Simulation summary

Calculations on stannite Cu2ZnSnSe4 (uniaxially strained by -1.6% along [110]) with HSE06 yield a calculated smallest direct gap of 0.691 eV, an energy relative to the unstrained cell of 1.584 meV/atom and a uniaxial stress, positive in tension of -1.334 GPa. In the lab, unstrained Cu2ZnSnSe4 (kesterite, I-4) shows a band gap of 0.96 eV (direct, at zone centre, optical absorption).
Calculations on orthorhombic TiRh (Cmcm, orthorhombic) with HSEsol yield a density of states within about 0.4 eV of the Fermi level of 0.587 states/eV per atom.
With HSE06, we obtain for monoclinic AgTlSe2O8 (C2/m, monoclinic) (remark: doubtful) a hole mass (harmonic mean over directions) of 2.548 m_e.
With PET-OMAD-S (machine-learned potential), we obtain for rhombohedral ordered Ga0.5Al0.5N (R-3m, rhombohedral) (P = 9 GPa) (remark: without LO-TO splitting) a highest zone-center phonon frequency of 787 cm⁻¹.
With PBEsol, we obtain for tetragonal InAsO4 (I-4, tetragonal) a shear modulus (Hill average) of 6.23 GPa, a Young's modulus (Hill average) of 16.42 GPa, an elastic constant C11 of 33.43 GPa, an elastic constant C12 of 4.09 GPa and an elastic constant C13 of 13.02 GPa.
With rVV10, we obtain for trigonal TiVS2Se2 (P-3m1, trigonal) a density of states within about 0.2 eV of the Fermi level of 0.408 states/eV per atom, a spin polarisation near the Fermi level of 10.30 %, a shear modulus (Hill average) of 26.79 GPa, a Young's modulus (Hill average) of 65.76 GPa, an elastic constant C11 of 120.0 GPa and an elastic constant C12 of 22.75 GPa.
Calculations on monoclinic SbFeO3 (Pm, monoclinic) with HSEsol (remark: not the ground state) yield a calculated band gap of 2.2 eV.
Calculations on tetragonal BeC2 (P4_2/mnm, tetragonal) with r2SCAN+rVV10 yield a calculated band gap of 1.9 eV.
With PET-OMat-S+D3(BJ) (machine-learned potential), we obtain for triclinic AlBr2I (P-1, triclinic) (P = 2 GPa) a volume of 30 Å³ per atom.
With vdW-DF2, we obtain for rhombohedral BaGeN (R-3m, rhombohedral) a volume of 28 Å³ per atom.
Calculations on Ca2YMg3 (P4/mmm) with PBEsol yield a formation energy of -0.1 eV per atom.
With PBEsol, we obtain for rhombohedral CsKTe (R-3m, rhombohedral) (remark: doubtful) a hole mass (harmonic mean over directions) of 3.361 m_e.
Calculations on Ti4InC2P (P-6m2) with HSE06 (remark: without LO-TO splitting) yield a highest zone-center phonon frequency of 620 cm⁻¹.
Calculations on Ta2Nb3W (Cm) with WC (remark: doubtful: it includes the strain energy of another functional's geometry) yield an energy of mixing from Ta5W and Nb5W in the C2/m structure of 5.494 meV/atom.
Calculations on orthorhombic Sc2AlN3 (Immm, orthorhombic) (uniaxially strained by +2.4% along [010]) with PBEsol yield an energy relative to the unstrained cell of 5.196 meV/atom and a uniaxial stress, positive in tension of 6.666 GPa.
With PBEsol, we obtain for orthorhombic Rb3Br2Cl (Cmcm, orthorhombic) a lowest optical phonon at the zone centre (negative if imaginary) of 45.81 cm⁻¹, a mean electronic relative permittivity of 2.533 and a long-wavelength refractive index (mean over directions) of 1.591.